YSc5N6 (C2/m); DFT (LDA); calculated energy separation between the highest filled and lowest empty states 0.000 eV
Nb4AsP3 (Cc), Ge_P (site 2 of 3), site fraction 1/12; DFT-PBEsol; calculated energy separation between the highest filled and lowest empty states 0.000 eV
WMo3Te8 (P-6m2), neutral Mo-on-Te antisite (site 4 of 4), 36-atom cell; DFT (r2SCAN); calculated energy separation between the highest filled and lowest empty states 0.000 eV
alpha-tin(II) selenide (Pnma), Al_Sn, 12.5% Al doping; DFT (LDA); calculated energy separation between the highest filled and lowest empty states 0.000 eV
Si (elemental silicon) (Ia-3), As_Si, 1.56% As doping; AM05; calculated energy separation between the highest filled and lowest empty states 0.000 eV
Bi5SbTe6 (P3m1), V_Te[0] (site 3 of 6), calculated in a cell of 36 atoms; r2SCAN+D3(BJ); calculated energy separation between the highest filled and lowest empty states 0.000 eV
SnSSe (P6_3mc), As_Se, ε_biaxial = +0.75%, strain plane (0001) in the ordered-cell basis, doping level 1/8; DFT (LDA) (remark: doubtful: the moment doesn't fit the electron count, so bands are partly filled on this k-mesh); calculated energy separation between the highest filled and lowest empty states 0.000 eV
SnSi5Ge6 (P3m1), neutral Ge vacancy (site 4 of 6), 36-atom cell; revPBE; calculated energy separation between the highest filled and lowest empty states 0.000 eV
rock-salt PbSe (Fm-3m), neutral Pb-on-Se antisite, 32-atom cell; DFT-PBEsol; calculated energy separation between the highest filled and lowest empty states 0.000 eV
Hf5S2Se8 (P3m1), Sb_Se (site 2 of 8), 12.5% Sb doping; PBEsol0; calculated energy separation between the highest filled and lowest empty states 0.000 eV
InN (indium(III) nitride); PBE+SOC; calculated energy separation between the highest filled and lowest empty states 0.000 eV
MgZn3S3Te (P3m1), V_Mg[0], calculated in a cell of 32 atoms; DFT-PBEsol; calculated energy separation between the highest filled and lowest empty states 0.000 eV